Within r2SCAN+U, Mg4NiMn3O8 (R-3m) is found to have a density of 4.69 g/cm³ and an energy above competing phases of 31 meV/atom.
Within r2SCAN meta-GGA, BaNi2Pd3 (P6/mmm) is found to have a volume of 17.8 Å³ per atom.